DFT results

When CsSn₂Cl₅ [No. 140] is calculated with DD-r2SCANH with spin-orbit coupling, the calculated electronic band gap is 4.79 eV.